Calculated properties

Formula	Symmetry	System	Theory	Average volume per atom [Å3/atom]
molybdenum bromide MoBr4	No. 12	uniaxial strain ε = -0.8% along [001]	rVV10	28
Zn4SSePo2	No. 121	uniaxial strain ε = +3% along [110]	PET-MAD-S 1.6 (machine-learned potential)	26
Pb5MgSe3Te3	No. 156	-	MACE-MPA-0 (machine-learned potential)	31
HfTi3C3Si	No. 160	-	DFT (PBEsol)	12